Formula & Space group & System & Theory & Result & experimental value \\
\hline
AlB$_{3}$N$_{4}$ & P-43m & +1.12% [110]/[001] shear strain & GFN1-xTB (tight binding) & energy difference ΔE with respect to the unstrained lattice 0.609 meV/atom; stress in shear 2.410 GPa & - \\
Zn$_{2}$STe & R3m & biaxial ε$_{∥}$ = +2.25%, (0001) plane & DFT-PBEsol & calculated band-gap energy 0.32 eV & unstrained ZnS0.5Te0.5 (alloy): band gap 2.36 eV \\